Compound & Space group & System & Method & Remark & Result \\
\hline
cubic indium oxide & - & pair made of a nitrogen substitutional on oxygen and a tin substitutional on indium, ground-state structure at each charge state q & HSE06 & not checked against measurements & ΔE^f (q = 0, hydrostatic, ΔV/V$_0$ = -1.5%) -6 meV; ΔE^f (q = 0, hydrostatic, ΔV/V$_0$ = +1.5%) 5 meV; ΔE$_f$ at -2% biaxial strain in the (001) plane, lowest-energy defect orientation, q = 0 -4 meV; ΔE$_f$ at +2% biaxial strain in the (001) plane, lowest-energy defect orientation, q = 0 8 meV; formation enthalpy change of the defect in charge state 0 with uniaxial loading along [110] to -1% strain, preferred orientation -6 meV; formation enthalpy change of the defect in charge state 0 with uniaxial loading along [110] to +1% strain, preferred orientation -6 meV \\
diffusion of the Mo vacancy along the coincidence interface of tetragonal MoSi2(110) with N-terminated TiN(111) & - & periodic interface cell with 4:9 surface cells, 0.1° between the lattices, TiN strain 0.9% × 0.6% & RPBE & the same calculation in r2SCAN missed its lab check; an idealized interface; not relaxed in its magnetic state & E$_m$ along [$\bar{1}$11] 1.72 eV; E$_m$ (in-plane, ⊥ [$\bar{1}$11]) 1.72 eV; lowest-direction migration energy relative to bulk -3.61 eV; migration barrier in the easiest direction minus the bulk's, plus the segregation energy -6.38 eV \\
monoclinic (P21/c) Hf0.75Zr0.25O2 with Al on 6.25% of the cation sites and compensating vacancies on 1.56% of the O sites & - & stress-free, one quasi-random Hf23Zr7Al2O63 cell & PBEsol & - & one third of the trace of the static dielectric tensor at fixed strain 18.3; smallest principal component of the clamped static dielectric tensor 15.4; middle principal static relative permittivity at fixed strain 18.8; highest principal static relative permittivity at constant strain 20.7 \\
the aqueous conversion of [Cd(C4H5O6)(H2O)6]⁺ (capped trigonal prismatic, singlet, ligand bound by 1 carboxyl O, protonated at alcohol O ×2 and carboxyl O) to [Cd(C4H5O6)(H2O)5]⁺ (octahedral, singlet, ligand bound by 1 carboxyl O, protonated at alcohol O ×2 and carboxyl O) & - & balanced by liquid water; ligand, in any protonation state: L-tartrate & ωB97M-V/SMD//B3LYP-D4 with no outer waters & not checked against measurements & ΔG°(25 °C) -14.8 kJ/mol \\
Pca2₁ Hf$_{0.5}$Zr$_{0.5}$O$_2$ with Mg on 6.25% and Ta on 12.5% of the cation sites & - & stress-free, one SQS (Hf$_{13}$Zr$_{13}$Ta$_4$Mg$_2$O$_{64}$), homogeneous switching, polar layers become spacers and spacers become polar & PBEsol & not checked against measurements; another path to the same state is lower & barrier height for polarization switching 69.6 meV per formula unit \\
CH$_2$CHCH$_2$_ads on platinum (111) & - & - & r²SCAN+rVV10//rev-vdW-DF2 & the same calculation in rev-vdW-DF2 missed its lab check & energy of formation from CH$_4$(g) and H$_2$(g) 1.69 eV \\
gas-phase conversion of SiH$_2$I$_2$ to PH$_2$SiH$_2$I via protonolysis by PH$_3$ with release of HI & - & - & r²SCAN-D4//ωB97X-D3(BJ) & - & ΔH$_r$(T = 298 K) 51.5 kJ/mol \\
slab model of the monoclinic ZrO$_2$ (111) surface (P21/c, free-standing, 6 cation layers) & - & no adsorbates, 1 Ti_Zr per 49 Å² supercell, dopants in the second cation plane & r²SCAN+rVV10 & not checked against measurements & average ECN of Ti 5.3; average length of the bonds formed by titanium 1.973 Å; mean net atomic charge of Ti from Bader analysis 2.34 e; avg. bond-vector change (far from dopants) 0.01 Å \\
amorphous gallium zinc oxide with an atomic Ga:Zn ratio of 5:1 & - & O atom (bonded to 3 Ga; 3.33 Å from the defect) at interstitial H (charge -1; as H on metal; nearest metals Zn at 1.6 Å, Ga at 1.7 Å, Ga at 3.0 Å, Ga at 3.1 Å and Ga at 3.6 Å) & r2SCAN & not checked against measurements; a learned potential made the glass; usually not the lowest form at this charge; without the cell's charged background, about 0.2 eV higher per unit of positive charge; with the core hole its sign may differ & O 1s binding energy shift in the initial-state approximation, relative to the O mean in the pristine film 0.61 eV; initial-state O 1s core-level shift (CLS) from the same atom's binding energy in the pristine structure 0.11 eV \\
amorphous mixed oxide of indium, gallium and zinc in the atomic proportions 3:1:2 & - & O atom (bonded to 2 In and 1 Ga; 3.63 Å from the defect) at interstitial H (charge -1; as a hydroxyl; nearest metals In at 2.5 Å, In at 2.6 Å, Zn at 2.6 Å, Zn at 2.7 Å and Zn at 2.7 Å) & HSE06 on r²SCAN geometries & such values missed their lab check; a learned potential made the glass; metals trap two of the electrons, and in HSE06 such forms are almost never as stable as charge +1; includes a lasting rearrangement of the glass & electric quadrupole coupling constant C_Q of the O-17 nucleus 5.25 MHz \\
zincblende zinc sulfide & No. 216 & sodium at an interstitial site & DD-RSH-CAM & a lower state may be missing; this method missed its lab check & highest stable defect charge state 1 e; lowest stable charge state 0.00 e \\
first transition state in the aqueous cleavage of the Hf-O bond of Hf(OH)3-OTi(OH)3 (a cluster model of doped or mixed HfO2) by HF2⁻ & - & 3 further explicit waters, etchant at 1 mol/L, a path on which the metal first binds the new group; at this point: Hf-F forms & B3LYP-D4/C-PCM & - & imaginary-mode frequency ν$_i$ (magnitude) 117 cm-1; incipient Hf–F bond length 2.861 Å \\
SiH$_3$ on Si-precovered (11.8 nm⁻²), Si-terminated TaSi$_2$(10$\bar{1}$2) & - & surface cell area 1.53 nm² & r²SCAN+rVV10//rev-vdW-DF2 & the same calculation in rev-vdW-DF2 missed its lab check on clean surfaces & energy of formation from SiH$_4$(g) and H$_2$(g) -0.99 eV; ΔΔE_ads vs. clean surface (positive = weaker binding) -0.01 eV \\
reaction SiH3Cl* → SiH2Cl* + H* on Si-terminated PtSi(011) (axes b < a < c) precovered with 3.8 CH3 per nm² & - & surface cell area 1.58 nm² & harmonic transition-state theory on r²SCAN+rVV10//rev-vdW-DF2 & the same calculation in rev-vdW-DF2 missed its lab check on clean surfaces' barriers & log10 of the forward rate constant in s⁻¹ at 200 °C 10.3; log10 of the forward rate constant in s⁻¹ at 300 °C 10.5; log10 of the forward rate constant in s⁻¹ at 400 °C 10.6; log10 of the reverse rate constant in s⁻¹ at 300 °C, per site at unit coverages -2.2 \\
F interstitial in 1:1:2 (In:Ga:Zn) amorphous In-Ga-Zn oxide & - & site-averaged value & HSE06 & a learned potential made the glass; not checked against measurements; a lower hop is often missed; one hop doesn't show how mobile it is & lowest energy barrier for one F jump between sites at charge state -1 1.10 eV \\
amorphous In-Zn oxide (In:Zn = 2:1) & - & In atom (bonded to 5 O; 2.38 Å from the defect) at interstitial H (charge -1; as a hydroxyl; nearest metals In at 2.4 Å, In at 2.7 Å, In at 2.7 Å, In at 3.3 Å and In at 3.4 Å) & HSE06 on r²SCAN geometries & such values missed their lab check, which had only other elements; a learned potential made the glass; it may ionize in a larger cell; metals trap two of the electrons, and in HSE06 such forms are almost never as stable as charge +1; the sign means little, as η is near 1 & ¹¹⁵In nuclear quadrupole coupling constant (C_Q) 269 MHz \\
SiO$_2$(0001) (α-quartz, 9.7 F per nm²) after adsorbing 1.4 HF per nm² & - & removal of one surface atom as SiF4(g), 1.44 nm² surface cell & HSE06//r²SCAN+rVV10 & not checked against measurements; a rebuilt layer, which a real surface needn't reach; an upper bound & lowest removal energy found among the sites, with any ligands supplied by the surface 1.56 eV \\
superlattice of alternating (111) layers of perovskite BaTiO$_3$ and BaZrO$_3$ & - & 3 and 1 cation planes in turn, stress-free, space group Cm & r²SCAN+rVV10 & not checked against measurements; functionals give different space groups & average bond length d$_{av}$ of Ba 2.857 Å; shortest bond distance involving barium 2.763 Å; effective coordination number of Ba 11.9; maximum displacement of barium atoms from their ideal sites 0.09 Å; average bond length d$_{av}$ of Ti 1.970 Å; shortest bond distance involving titanium 1.872 Å \\
diffusion of boron along a Σ7 (321)[$\bar{1}$11] symmetrical tilt grain boundary in face-centered cubic rhodium & - & - & r2SCAN & this method missed its lab check & E$_a$ along [$\bar{1}$11], with any defect formation energy included 1.10 eV; E$_a$ along [1$\bar{4}$5], with any defect formation energy included 1.69 eV; activation energy in the easiest direction minus the bulk value -1.07 eV; Q$_{gb}$,min − Q$_{bulk}$ + E$_{seg}$ -2.13 eV \\
Mo(110) (clean surface) & - & Cl atom (bonded to W, and to Mo of the surface; one of 2 alike) of intact adsorbed WCl5, adsorbate coverage of 0.89 per nm² & r²SCAN ΔSCF on r²SCAN+rVV10 geometries & not checked against measurements; at best metastable, as a reacted form is lower & Cl 2p3/2 BE shift (after adding the work function of the surface without adsorbates, reference: Cl attached to H in HCl vapor) -4.01 eV; Cl 2p3/2 BE shift, initial-state part (adsorbate-free surface WF added, reference: Cl bonded to H in gas-phase HCl) 0.28 eV; Cl 2p3/2 BE shift due to final-state effects, referenced to Cl bound to H in HCl vapor (WF of the adsorbate-free surface added to the BE) -4.29 eV \\
bare GaSb(110) & - & etch step (*Sb)2(*SbCl)GaCl → the surface without it + GaCl(g) (GaCl leaving; once the site has reacted with 1 Cl2), 1.58 nm² cell & rev-vdW-DF2//r²SCAN+rVV10 & not checked against measurements & reaction energy with the separated products as the final state 1.41 eV; reaction energy of the product desorption step 0.82 eV \\
amorphous mixed oxide of indium, gallium and zinc in the atomic proportions 4:1:1 & - & O atom (bonded to 4 In; 3.92 Å from the defect) at an O vacancy holding one H (charge +1; as H on metal; the missing O was bonded to 3 In; nearest metals In at 2.1 Å, In at 2.2 Å, In at 2.9 Å, In at 3.7 Å and In at 3.7 Å) & LAK on r²SCAN geometries & such values missed their lab check; a learned potential made the glass & electric quadrupole coupling constant C_Q of the O-17 nucleus 4.13 MHz \\
amorphous gallium zinc oxide with an atomic Ga:Zn ratio of 1:5 & - & O vacancy holding one H (charge 0; as H on metal; the missing O was bonded to 1 Ga and 2 Zn; nearest metals Zn at 1.8 Å, Zn at 2.1 Å, Zn at 2.7 Å, Ga at 2.7 Å and Zn at 2.8 Å) & r2SCAN & not checked against measurements; a learned potential made the glass; this form is never the stable one in HSE06 & RMS field spread σ$_B$ of the whole In, Ga and H EPR hyperfine pattern about its center of gravity 32.3 mT; rms EPR linewidth ΔB$_{rms}$ (whole pattern, In, Ga and H hyperfine structure, top-contributing nucleus left out) 1.0 mT; normalized participation ratio of the spin density (~150-atom cell) 0.055 \\
reaction Ru(CH2CHCHCH2)(PhEt)* → Ru(CH2CHCHCH)(PhEt)* + H* on Ru(0001) precovered with 5.0 O per nm² & - & 1.59 nm² cell, PhEt: ethylbenzene & harmonic transition-state theory on RPBE//rev-vdW-DF2 & may be too fast, as any rise to the separated fragments isn't counted & log10(reaction probability per collision from the gas) at 300 °C, site blocking by the layer ignored -14.7 \\
nitrided 4H-SiC/SiO$_2$ stack with (0001) and (000-1) interfaces & - & Si atom (bonded to 3 O at 1.59 to 1.65 Å and 1 N at 1.72 Å; 3.5 Å from the defect's centre; 1.7 Å into the amorphous SiO2 from the interface at the Si face (0001) of 4H-SiC) at interstitial H (charge +1; 1.4 Å into the amorphous SiO2 from the interface at the Si face (0001) of 4H-SiC) in a stack & r²SCAN ΔSCF on HSE06 geometries & atoms' shifts narrowly missed their lab check; one small model of the interface; the frozen core made Si's shifts 12% too large in test molecules & E$_B$(Si 2p, with defect) − E$_B$(Si 2p, same atom without defect) 0.48 eV \\
HfO2 & Pca21 & Mg on Hf's site next to a vacancy of O, charge -1, spin 1/2, on the O site with 3 Hf at a mean 2.10 Å, about C1 symmetry, nucleus: Hf with 6 O at 2.02 to 2.20 Å, with the most spin & HSE06 & hardly checked against measurements for such a metal; the electron may be partly the host's own; the orbital term is left out, and may be large; the isotropic part lacks core polarization & ¹⁷⁷Hf A-tensor eigenvalue of smallest magnitude 154 MHz; intermediate-magnitude principal value of the ¹⁷⁷Hf hyperfine tensor 157 MHz; ¹⁷⁷Hf A-tensor eigenvalue of largest magnitude 185 MHz \\
hydroxylated anatase TiO2(001), with 4.7 terminal OH per nm² & - & reaction OH* + N2H4 → NHNH2* + H2O (surface group's replacement), 1.28 nm² cell & transition-state theory on HSE06-D3(BJ)//r²SCAN+rVV10 & not checked against measurements; a barrierless path may exist; the products lie above the transition state & base-10 logarithm of the rate constant (s⁻¹) at 300 °C, with the adsorbed state as the initial state 7.5; base-10 logarithm of the rate constant (s⁻¹) at 400 °C, with the adsorbed state as the initial state 8.3 \\
the reaction SiH3CH3* → SiH2CH3* + H* on Ni/Si-terminated NiSi(111) precovered with 2.6 Si per nm² & - & 1.16 nm² cell & RPBE//rev-vdW-DF2 & the reactant is unbound in this method, so this means little & activation energy from the adsorbed reactant 0.58 eV \\
Ta(110) (clean surface) & - & F atom (bonded to 3 Ta of the surface) of reacted HF (split into F (on Ta) and H (on Ta)), adsorbate coverage of 0.81 per nm² & r²SCAN+rVV10 & other products may be lower & closest F–Ta contact distance to the surface 2.23 Å; F-Ta bond length to surface (max) 2.25 Å; perpendicular height above the outermost heavy atom of the adsorbate-free substrate 1.4 Å \\
amorphous indium gallium oxide with an atomic In:Ga ratio of 1:2 & - & O atom (bonded to 1 In and 2 Ga; to 2 In and 2 Ga without the defect; 3.27 Å from the defect) at an O vacancy holding one H (charge -1; as H on metal; the missing O was bonded to 1 In and 2 Ga; nearest metals Ga at 1.8 Å, In at 2.1 Å, Ga at 2.4 Å, In at 3.0 Å and Ga at 3.6 Å) & HSE06 on r²SCAN geometries & such values missed their lab check; a learned potential made the glass; it may ionize in a larger cell; metals trap two of the electrons, and in HSE06 such forms are almost never as stable as charge +1 & electric quadrupole coupling constant C_Q of the O-17 nucleus -3.54 MHz \\
amorphous mixed oxide of indium, gallium and zinc in the atomic proportions 1:1:4 & - & 12 O atoms (those within 4 Å of the defect) at an O vacancy (charge 0; the missing O was bonded to 1 Ga and 2 Zn; nearest metals Ga at 1.5 Å, Zn at 1.7 Å, Zn at 2.2 Å, Zn at 3.1 Å and Zn at 3.2 Å) & r2SCAN & not checked against measurements; a learned potential made the glass & initial-state contribution to the mean oxygen 1s binding-energy shift from the same atoms in the absence of the defect 0.00 eV \\
clean monoclinic WO$_3$(001) & - & ordered monolayer of the phosphonic acid C7H9O3P (R-PO(OH)2 → RPO3H* + H*, R = benzyl, H* on a surface anion), 1-molecule cell, 1.84 molecules/nm² & optB88-vdW on rev-vdW-DF2 geometries & this kind of calculation missed its lab check; such changes were mostly too negative; protons moved, so the layer isn't quite the equation's product & ΔΦ (vacuum level shift, no band bending) -1.34 eV \\